Computed values

bare Cu(111), reaction Si2Cl6 → Si(SiCl3)Cl2* + Cl* at a full inhibitor layer of aniline (bound by aniline → C6H6N* + ½ H2; 5.4 per nm²), less one molecule per cell,, 1.48 nm² cell, gas at 10 Pa; transition-state theory on rev-vdW-DF2//r2SCAN+rVV10 (remark: not checked against measurements; with estimated vibrations); activation energy for reaction out of the adsorbed state from the Arrhenius equation at 400 °C: 1.86 eV; log10 of the first-order rate constant for reaction of the adsorbed species, in s⁻¹, at 400 °C: -0.9; base-10 logarithm of the reverse rate coefficient in s⁻¹ at 400 °C: -2.0; log10 of the one-way (forward) rate per site in s⁻¹ at 400 °C, with no reverse reaction: -12.4
pristine Ru(0001), reaction Mn(EtCp)2 → C14H17Mn* + H* (by C-H scission; Mn(EtCp)2 = bis(ethylcyclopentadienyl)manganese), 1.01 nm² cell, gas at 10 Pa; transition-state theory on r2SCAN+rVV10 (remark: this method missed its lab check on sticking probabilities; crowded by its periodic images; the adsorbed molecule has a nearly broken bond); activation energy for reaction out of the adsorbed state from the Arrhenius equation at 250 °C: 0.18 eV; log10 A (s⁻¹), reaction from the adsorbed state, 250 °C: 13.1; log10 of the first-order rate constant for reaction of the adsorbed species, in s⁻¹, at 250 °C: 11.3
wurtzite CoO(0001) with 5.7 bridging OH per nm² (a model of cobalt's native oxide), reaction O-H* + MoO2Cl2 → O-MoO2Cl* + HCl at a full inhibitor layer of butanethiol (bound by BuSH + OH* → C4H9S* + H2O; 5.7 per nm²), less one molecule per cell,, 1.40 nm² cell, gas at 10 Pa; transition-state theory on rev-vdW-DF2//r2SCAN+rVV10 (remark: not checked against measurements; from a constrained structure, not a true saddle; its electronic state is in doubt; the top may be a constrained point on the way into the layer; this method nearly closes the oxide's gap; with estimated vibrations); activation energy for reaction out of the adsorbed state from the Arrhenius equation at 400 °C: 0.26 eV; log10 of the first-order rate constant for reaction of the adsorbed species, in s⁻¹, at 400 °C: 10.2; log10 of the reaction probability per surface collision at 400 °C: -3.8
pristine W(110), reaction HfCl4 → HfCl4* (between the inhibitors) at a full inhibitor layer of (dimethylamino)trimethylsilane (bound by SiMe3(NMe2) → SiC5H14N* + ½ H2; 2.0 per nm²), 1.48 nm² cell, gas at 10 Pa; transition-state theory on r2SCAN+rVV10 (remark: not checked against measurements; from a constrained structure, not a true saddle; the inhibitors move aside, over an unknown barrier; the top may be a constrained point on the way into the layer; with estimated vibrations); activation energy for reaction out of the adsorbed state from the Arrhenius equation at 250 °C: 0.23 eV; log10 A (s⁻¹), reaction from the adsorbed state, 250 °C: 11.6